Computed values

At the DD-r²SCAN level, B on Si's site next to Zn on Si's site in diamond cubic Si in Fd-3m (net spin 1 μB at charge 0 and 0 μB at charge -1) (remark: the spin is unsure; the carrier changes its orbital on the way; from an extrapolated curve; such barriers missed their lab check, and real ones can be far lower) shows an E$_b$,n (classical, CC diagram, q = 0 before capture) of 0.99 eV, an electron capture barrier from Marcus theory (initial charge state 0) of 1.55 eV and a hole capture barrier from Marcus theory (initial charge state -1) of 0.03 eV.

According to HISS, interstitial O in quartz (silica) in P3$_2$21, No. 154 (total magnetic moment 0 μB for q = 0 and 1 μB for q = -1) (remark: a lower electronic state was found; one vibration describes it poorly; such barriers missed their lab check, and real ones can be far lower) has a classical hole-capture energy barrier from the crossing of the configuration-coordinate curves, initial charge -1 of 0.13 eV.

At the hybrid DFT (HSE06) level, C on Si's site next to interstitial H in β-Si3N4 in P63/m (net spin 1 μB at charge -2 and 0 μB at charge -3, in a metastable form at charge -3) (remark: it has rearranged away from the named sites; one charge is never the lowest (negative U); such barriers missed their lab check, and real ones can be far lower) shows an E$_b$,n (classical, CC diagram, q = -2 before capture) of 0.04 eV, an electron capture barrier from Marcus theory (initial charge state -2) of 0.02 eV and a hole capture barrier from Marcus theory (initial charge state -3) of 0.85 eV.

At the DD-r²SCAN level, interstitial Ga in hexagonal gallium nitride (total magnetic moment 1 μB for q = +2 and 0 μB for q = +1) (remark: one vibration describes it poorly; such barriers missed their lab check, and real ones can be far lower) shows an E$_b$,n (classical, CC diagram, q = +2 before capture) of 0.23 eV, an electron capture barrier from Marcus theory (initial charge state +2) of 0.04 eV, a classical hole-capture energy barrier from the crossing of the configuration-coordinate curves, initial charge +1 of 0.84 eV and a hole capture barrier from Marcus theory (initial charge state +1) of 0.42 eV.

At the DFT (r2SCAN) level, interstitial Mo in 4H-SiC in P63mc (net spin 3 μB at charge +3 and 2 μB at charge +2) (remark: the spin is unsure; such barriers missed their lab check, and real ones can be far lower) shows a classical hole-capture energy barrier from the crossing of the configuration-coordinate curves, initial charge +2 of 0.05 eV and a hole capture barrier from Marcus theory (initial charge state +2) of 0.05 eV.

At the HISS level, a Rh dopant on a Hf site in monoclinic hafnium oxide in P2$_1$/c, No. 14 (total magnetic moment 3 μB for q = +2 and 2 μB for q = +1) (remark: the same atoms are lower as another defect; the spin is unsure; a lower electronic state was found; the host also self-traps holes; such barriers missed their lab check, and real ones can be far lower) shows a classical hole-capture energy barrier from the crossing of the configuration-coordinate curves, initial charge +1 of 0.04 eV and a hole capture barrier from Marcus theory (initial charge state +1) of 0.04 eV.

According to HISS, a W dopant on a Ga site in monoclinic gallium oxide (Ga site type: 6 × O at mean 2.00 Å, spin polarization 1 μB at q = +2 and 2 μB at q = +1) (remark: the carrier changes its orbital on the way; the host also self-traps holes; from an extrapolated curve; such barriers missed their lab check, and real ones can be far lower) has a classical hole-capture energy barrier from the crossing of the configuration-coordinate curves, initial charge +1 of 1.37 eV.